First-principles data

At the r2SCAN+rVV10 level, gallium(010) on top of tetragonal zirconia-type zirconia(101) shows a spacing of 1.73 Å.
At the r2SCAN+rVV10 level, chromium(110) on top of lithium tantalate (11−20) shows a spacing of 1.36 Å.